1. cubic sodium selenoantimonate, (001)-oriented surface, 7.4 Å thick: DFT (PBE) conduction band minimum below the vacuum level 4.30 eV